Computed values

When tetragonal BaSrCaRuO$_6$ (space group I$\bar{4}$) is calculated with DFT (PBEsol) (remark: doubtful: the cell and its end members may not have kept one structure), the E<sub>mix</sub> (ref. Ba<sub>2</sub>CaRuO<sub>6</sub> and Sr<sub>2</sub>CaRuO<sub>6</sub>, both I4/m) is 6.320 meV atom⁻¹.